Computed values

formula  case  theory  remark  thermochemical threshold energy at 0 K [eV]
the gas-phase dissociative electron attachment e⁻ + MoO(acac) → Mo(acac)⁻ + O  acac: acetylacetonato  ωB97M-V//ωB97X-D3(BJ)  not checked against measurements; a ground state's spin is unsure; spin-contaminated  6.43
the gas-phase dissociative ionization e⁻ + W(CO)4(OH2) → W(CO)4⁺ + H2O + 2 e⁻  -  r2SCAN-D4//ωB97X-D3(BJ)  not checked against measurements  9.54
gas-phase ion-pair formation e⁻ + Al(iPr)3 → Al(iPr)2⁺ + iPr⁻ + e⁻  -  ωB97M-V//ωB97X-D3(BJ)  not checked against measurements  9.21
appearance of H⁺ from gaseous TaHF under electron impact (co-products: TaF + 2 e⁻)  -  ωB97M-V//ωB97X-D3(BJ)  not checked against measurements; a ground state's spin is unsure  16.13
gas-phase dissociative ionization e⁻ + SiMe3(iPr) → SiMe2(iPr) + CH3⁺ + 2 e⁻  -  PBE0-D3(BJ)//ωB97X-D3(BJ)  not checked against measurements  13.78
gas-phase dissociative ionization e⁻ + InMe(O2CH) → InMe⁺ + O2CH + 2 e⁻  -  B2GP-PLYP-D3(BJ)//ωB97X-D3(BJ)  not checked against measurements  10.42
the gas-phase dissociative electron attachment e⁻ + Si(iBu)Cl3 → SiCl3⁻ + iBu  -  PBE0-D3(BJ)//ωB97X-D3(BJ)  not checked against measurements  0.93
the gas-phase dissociative ionization e⁻ + InMe(iBu) → In(iBu)⁺ + CH3 + 2 e⁻  -  ωB97M-V//ωB97X-D3(BJ)  not checked against measurements  8.01
O⁻ + SeOF⁺ ion-pair channel of gas-phase SeO$_2$F under electron impact  -  ωB97M-V//ωB97X-D3(BJ)  not checked against measurements  10.78
the gas-phase dissociative electron attachment e⁻ + HfOI2 → HfOI⁻ + I  -  r2SCAN-D4//ωB97X-D3(BJ)  not checked against measurements  1.89
gas-phase ion-pair formation e⁻ + SnMe(vinyl) → SnMe⁺ + C2H3⁻ + e⁻  -  CCSD(T)//ωB97X-D3(BJ)  not checked against measurements  8.91
CoClBr⁻ + Cl dissociation channel of electron attachment to an isolated CoCl$_2$Br molecule  -  PBE0-D3(BJ)//ωB97X-D3(BJ)  not checked against measurements  -0.51
gas-phase dissociative ionization e⁻ + ZnHEt → ZnH + C2H5⁺ + 2 e⁻  -  ωB97M-V//ωB97X-D3(BJ)  not checked against measurements  10.85
gas-phase dissociative electron attachment e⁻ + EtCHO → CH2CH2CHO⁻ + H  parent molecule: propanal  CCSD(T)//ωB97X-D3(BJ)  not checked against measurements  3.65
F⁻ + OsO$_3$⁺ ion-pair channel of gas-phase OsO$_3$F under electron impact  -  CCSD(T)//ωB97X-D3(BJ)  not checked against measurements; some of this molecule's thresholds have a large triples correction  10.31
the gas-phase ion-pair formation e⁻ + GaPhCl2 → GaCl2⁻ + Ph⁺ + e⁻  -  r2SCAN-D4//ωB97X-D3(BJ)  not checked against measurements  8.70
gas-phase dissociative ionization e⁻ + AlMe(iPr) → AlMe + iPr⁺ + 2 e⁻  -  r2SCAN-D4//ωB97X-D3(BJ)  not checked against measurements  8.91
gas-phase ion-pair formation e⁻ + 1-C4F8 → CF2CFCF2⁺ + CF3⁻ + e⁻  parent molecule: octafluoro-1-butene  B2GP-PLYP-D3(BJ)//ωB97X-D3(BJ)  not checked against measurements  9.72
gas-phase dissociative electron attachment e⁻ + TeMe(NHMe) → Te(NHMe)⁻ + CH3  -  PBE0-D3(BJ)//ωB97X-D3(BJ)  not checked against measurements  0.59
Mn(CO)₃⁻ + CO channel of dissociative attachment to Mn(CO)₄ in the gas phase  -  r2SCAN-D4//ωB97X-D3(BJ)  not checked against measurements; the double hybrid and the other functionals disagree; a ground state's spin is unsure  0.00
gas-phase dissociative ionization e⁻ + ZrCl4(thf) → ZrCl3(thf) + Cl⁺ + 2 e⁻  thf: tetrahydrofuran  B2GP-PLYP-D3(BJ)//ωB97X-D3(BJ)  not checked against measurements  17.71
O⁻ + Ir(O)H$_2$⁺ ion-pair channel of gas-phase IrO$_2$H$_2$ under electron impact  -  ωB97M-V//ωB97X-D3(BJ)  not checked against measurements; unsure, as CCSD(T) disagrees  12.25
appearance of O⁺ from gaseous WO(NH$_2$)$_2$ under electron impact (co-products: W(NH$_2$)$_2$ + 2 e⁻)  -  PBE0-D3(BJ)//ωB97X-D3(BJ)  not checked against measurements; a ground state's spin is unsure  21.56
gas-phase dissociative electron attachment e⁻ + Ta(tBu)F4 → TaF4 + tBu⁻  -  r2SCAN-D4//ωB97X-D3(BJ)  not checked against measurements  2.70
formation of the P(OH)⁺/OH⁻ ion pair in electron collisions with free P(OH)$_2$ molecules  -  PBE0-D3(BJ)//ωB97X-D3(BJ)  not checked against measurements  10.95
Cl⁻ + CH$_2$⁺ ion-pair channel of gas-phase CH$_2$Cl under electron impact  -  PBE0-D3(BJ)//ωB97X-D3(BJ)  not checked against measurements  11.08
process e⁻ + Ge(NH$_2$)$_4$ → Ge(NH$_2$)$_3$⁻ + NH$_2$ (DEA, gas phase)  -  ωB97M-V//ωB97X-D3(BJ)  not checked against measurements  2.23
reaction CH$_3$CF$_3$(g) + e⁻ → CH$_3$CF$_2$(g) + F⁻(g)  parent molecule: 1,1,1-trifluoroethane  B2GP-PLYP-D3(BJ)//ωB97X-D3(BJ)  not checked against measurements  1.97
SbCl(g) + e⁻ → Sb⁻(g) + Cl(g)  -  r2SCAN-D4//ωB97X-D3(BJ)  not checked against measurements  2.14
the gas-phase dissociative ionization e⁻ + GaCl2(dmp) → GaCl2 + dmp⁺ (rearranged) + 2 e⁻  dmp: 3-dimethylaminopropyl  r2SCAN-D4//ωB97X-D3(BJ)  not checked against measurements  9.03
gas-phase dissociative electron attachment e⁻ + AlH3(NEtMe2) → AlH3⁻ + NEtMe2  -  PBE0-D3(BJ)//ωB97X-D3(BJ)  not checked against measurements  0.86
WS⁺ + F + 2e⁻ channel in electron ionization of gaseous WSF  -  PBE0-D3(BJ)//ωB97X-D3(BJ)  not checked against measurements  13.43